First-principles data

PBEsol run on cubic sodium scandium ruthenium hydride NaScRuH6 (F-43m) finished: electron effective mass = 0.75 m_e
r2SCAN run on cubic cadmium mercury selenide CdHgSe2 (Fd-3m) finished: volume = 23 Å³/atom
HSE06+D3 run on monoclinic tin hafnium bromide SnHfBr6 (C2/m) finished: calculated band gap = 3.1 eV
BLYP run on tetragonal intermetallic Ba2AlBi5 (I4mm) finished: density of states within about 0.2 eV of the Fermi level = 0.615 states/eV per atom
HSE06 run on tetragonal Mg2Ti2Ir2InAl (P-4m2), biaxially strained by +1% in the (001) plane finished: onset of strong absorption (10 per μm) = 1.946 eV, reflectance at 589 nm = 50.23 %, refractive index at 589 nm = 5.674, extinction coefficient at 589 nm = 1.029, refractive index at 193 nm = 1.919, extinction coefficient at 193 nm = 2.790
MEAM (force field) run on tetragonal intermetallic CrCo8 (I4/mmm), uniaxially strained by +0.8% along [100] finished: volume = 11 Å³/atom
PBEsol run on tetragonal intermetallic W5V2 (I4/mmm), lattice parameters set to Nb5V2 values finished: calculated band gap = 0.0 eV
PET-OMat-S (machine-learned potential) run on hexagonal Mn4NiC2As (P-6m2) finished: volume = 11 Å³/atom
PBEsol run on InGa2Al2P5 (I-4m2), -3% biaxial strain in the (001) plane finished: calculated band gap = 1.1 eV
PBEsol run on MnRuP (P-62m) (remark: not the ground state) finished: density of states within about 0.2 eV of the Fermi level = 0.834 states/eV per atom, spin polarisation near the Fermi level = 6.17 %, shear modulus (Hill average) = 88.26 GPa, Young's modulus (Hill average) = 231.0 GPa, elastic constant C11 = 305.0 GPa, elastic constant C12 = 137.5 GPa
HLE17 run on rhombohedral intermetallic CsNaInBi (R3m) finished: hole mass (harmonic mean over directions) = 0.517 m_e
PET-OMAD-S (machine-learned potential) run on monoclinic In4GaSb2As3 (Cm) finished: volume = 29 Å³/atom
SevenNet-0 (machine-learned potential) run on rhombohedral nickel chlorostannate (NiSnCl6) (R-3) finished: bulk modulus = 20 GPa
HSE06 run on cubic gold germanide Au2Ge (Fm-3m), lattice parameters set to Au2Si values finished: calculated band gap = 0.0 eV
BEEF-vdW run on B8 barium monoxide finished: elastic constant C33 = 159.1 GPa, elastic constant C44 = 20.12 GPa, Poisson's ratio (Hill average) = 0.315, longitudinal speed of sound in a polycrystal = 4.128 km/s, transverse speed of sound in a polycrystal = 2.143 km/s, elastic Debye temperature = 257.8 K [expt.: BaO (Fm-3m): Debye temperature = 320 K; BaO (rock salt, Fm-3m): Poisson's ratio = 0.287 (296 K, adiabatic, Hill average of single-crystal constants, ultrasonic pulse), longitudinal speed of sound = 4.489 km/s (280 K, adiabatic, Hill average of single-crystal constants, ultrasonic pulse), transverse speed of sound = 2.43 km/s (298 K, adiabatic, Hill average of single-crystal constants, ultrasonic pulse)]
GFN1-xTB (tight binding) run on orthorhombic Ga5NAs4 (Imm2) (remark: without LO-TO splitting) finished: highest zone-center phonon = 391 cm-1